Q: What does r2SCAN give for an O atom (bonded to 1 In, 1 Ga and 1 Zn; 3.14 Å from the defect) at an O vacancy holding one H (charge -1; as H on metal; the missing O was bonded to 1 In, 1 Ga and 1 Zn; nearest metals Zn at 2.0 Å, In at 2.1 Å, Ga at 2.2 Å, Ga at 2.6 Å and Ga at 2.9 Å) in a-InGaZnO<sub>4</sub> (remark: not checked against measurements; a learned potential made the glass; it may ionize in a larger cell; metals trap two of the electrons, and in HSE06 such forms are almost never as stable as charge +1; without the cell's charged background, about 0.2 eV higher per unit of positive charge; with the core hole its sign may differ)?
A: The O 1s binding energy shift in the initial-state approximation, relative to the O mean in the pristine film is -0.28 eV and the O 1s BE shift (initial state only, same atom, defective minus pristine) is 0.06 eV.